According to B3LYP-D4/C-PCM, the third transition state in the aqueous cleavage of the Si-C bond of SiF3-CH3 (a cluster model of a low-k organosilicate) by water (6 further explicit waters, in pure water, associative path; at this point: Si-C breaks and H transfer) has a r(Si–C_leaving) of 2.054 Å and a magnitude of the imaginary vibrational frequency of 1132 cm^-1.

According to ωB97X-D3(BJ), the vapor-phase conversion of SiH₂I₂ and Al(C₂H₅)₃ into SiH₂ICH₂CH₃ and Al(C₂H₅)₂I by exchange of ligands has a Si-C distance (new bond, first product) of 1.86 Å, a Mayer bond index for the Si-C bond formed in the first product of 1.09, a Hirshfeld charge of Si in the first product of 0.30 e, a r_Al–I (new bond in product 2) of 2.47 Å, a Mayer bond order of the second product's new aluminum–iodine bond of 1.15 and an Al Hirshfeld charge (product 2) of 0.51 e.

According to B3LYP-D4/C-PCM, the first transition state in the aqueous cleavage of the Si-C bond of Si(OH)2F-CH3 (a cluster model of a low-k organosilicate) by HF with H3O⁺ (3 further explicit waters, etchant at 1 mol/L, its parts already together, associative path; at this point: Si-F forms and H transfer) has a r(Si–C_leaving) of 1.850 Å, a magnitude of the imaginary vibrational frequency of 152 cm^-1, a r(Si–F, forming) of 2.208 Å and an angle between the incoming and leaving groups at the reaction center of 84 deg.

At the ωB97X-D3(BJ) level, SiHCl(CH₃)₂ + H₂ → SiH₂ClCH₃ + CH₄ (gas-phase protonolysis) shows a bond length r(Si–C) (reactant 1, reacting bond) of 1.86 Å, a first-reactant Mayer bond order for the Si–C bond that undergoes reaction of 1.13, a Hirshfeld charge of Si in the first reactant of 0.37 e, a length of the reacting H–H bond in the second reactant of 0.76 Å and a MBO(H–H) for the reacting bond in the second reactant of 1.00.

At the ωB97X-D3(BJ) level, the transition state of the gas-phase reaction Ru(dmpd)2 + SiH(NH2)3 → RuH(dmpd) + Si(NH2)3(CH(C(CH2)(CH3))2) (singlet path; second reactant: a molecular model of a hydride on nitride; surface modeled: silicon nitride; dmpd: 2,4-dimethylpentadienyl) (remark: another of the model's groups binds in the highest saddle, which may lie too low) shows a length of the developing silicon–carbon bond of 2.58 Å and a Mayer bond index for the forming Si-C bond of 0.26.

At the B3LYP-D4/C-PCM level, the intermediate in the aqueous cleavage of the Si-C bond of Si(CH3)(OH)2-CH3 (a cluster model of a low-k organosilicate) by water (3 further explicit waters, in pure water, dissociative path; at this point: with the bond broken and nothing in its place) shows a r(Si–C_leaving) of 3.249 Å.

At the ωB97X-D3(BJ) level, the Si(CH₃)₄ + GeH₄ → SiH(CH₃)₃ + GeH₃CH₃ ligand-exchange transition state in the gas phase (S = 0 pathway) shows a Si···C separation in the bond undergoing cleavage of 2.37 Å, a Si-C Mayer bond order (breaking bond) of 0.45, a Ge···H separation in the bond undergoing cleavage of 1.68 Å, a Ge-H Mayer bond order (breaking bond) of 0.43, a length of the developing silicon–hydrogen bond of 1.63 Å and a Mayer bond index for the forming Si-H bond of 0.45.

At the ωB97X-D3(BJ) level, the transition state of the gas-phase reaction Hf(MeCp)2(CH3)2 + SiH(NH2)3 → HfH(MeCp)2(CH3) + Si(CH3)(NH2)3 (singlet path; second reactant: a molecular model of a hydride on nitride; surface modeled: silicon nitride) shows a length of the developing silicon–carbon bond of 1.96 Å and a Mayer bond index for the forming Si-C bond of 0.94.

According to B3LYP-D4/C-PCM, the intermediate in the aqueous cleavage of the Si-C bond of SiF3-CH=CH2 (a cluster model of a low-k film, as made or after a plasma) by HF (3 further explicit waters, etchant at 1 mol/L, associative path; at this point: adduct) has a r(Si–C_leaving) of 1.862 Å.

At the ωB97X-D3(BJ) level, the transition state of the gas-phase ligand exchange AlH(CH3)2 + SiCl(CH3)3 → AlH(CH3)Cl + Si(CH3)4 (singlet path) shows a length of the developing silicon–carbon bond of 2.55 Å and a Mayer bond index for the forming Si-C bond of 0.34.

According to B3LYP-D4/C-PCM, the second transition state in the aqueous cleavage of the Si-C bond of SiH-CH2 at a corner of the cage Si4(CH2)6, whose other corners bear H (a cluster model of SiC) by water (3 further explicit waters, in pure water, associative path; at this point: Si-C breaks and H transfer) has a r(Si–C_leaving) of 2.485 Å and a magnitude of the imaginary vibrational frequency of 375 cm^-1.

According to ωB97X-D3(BJ), SiH(CH₃)₃ + PH₃ → CH₃SiH(CH₃)PH₂ + CH₄ (gas-phase protonolysis) has a bond length r(Si–C) (reactant 1, reacting bond) of 1.87 Å, a first-reactant Mayer bond order for the Si–C bond that undergoes reaction of 1.11, a Hirshfeld charge of Si in the first reactant of 0.36 e, a length of the hydrogen–phosphorus bond that reacts in the second reactant of 1.42 Å and a MBO of the reacting H–P bond in reactant 2 of 0.98.

At the B3LYP-D4/C-PCM level, the first intermediate in the aqueous cleavage of the Si-C bond of SiF3-C(SiH3)3 (a cluster model of SiC or SiCO) by HF2⁻ (3 further explicit waters, etchant at 1 mol/L, associative path; at this point: adduct) shows a r(Si–C_leaving) of 1.879 Å.

According to B3LYP-D4/C-PCM, the intermediate in the aqueous cleavage of the Si-C bond of SiF3-CH2CH2SiH3 (a cluster model of SiC or SiCO) by acid hydrolysis with H3O⁺ (3 further explicit waters, etchant at 1 mol/L, associative path; at this point: adduct) has a r(Si–C_leaving) of 1.860 Å, a new-bond length d(Si–O) of 2.011 Å and a new bond–leaving group bond angle of 92 deg.